Computed values

transition state of the gas-phase addition MoOCl4 + SiH3N(CH3)2 → Mo(N(CH3)2)(SiH3O)Cl4, singlet path by ωB97X-D3(BJ) → r(Si–N) for the bond being broken 2.30 Å, Si-N Mayer bond order (breaking bond) 0.27, forming Mo–N bond length 2.08 Å, Mayer bond order of the forming Mo-N bond 0.77, forming Si–O bond length 1.74 Å, Mayer bond order of the forming Si-O bond 0.78
first transition state in the aqueous cleavage of the Si-N bond of Si(NH2)3-N(SiH3)2 (a cluster model of silicon nitride) by H2O2 (keeping its O-O bond), 3 further explicit waters, etchant at 1 mol/L, associative path; at this point: Si-O forms by B3LYP-D4/C-PCM → length of the Si–N bond to the leaving group 1.726 Å, modulus of the imaginary frequency ωi 64 cm-1, forming Si–O bond distance 2.505 Å, angle between the forming bond and the leaving-group bond 80 degrees